{"formula": "FeTa3P6O24", "sg": "R3", "xc": "r²SCAN+U and HSE06", "elastic modulus c15 [GPa]": -1.5}
{"formula": "Cu3O2(AsO4)", "sg": "Cmc21", "xc": "r²SCAN and HSE06", "elastic modulus c11 [GPa]": 198, "elastic modulus c12 [GPa]": 31.6, "elastic modulus c13 [GPa]": 65.4, "elastic modulus c22 [GPa]": 56.2, "elastic modulus c23 [GPa]": 18.8, "elastic modulus c33 [GPa]": 177}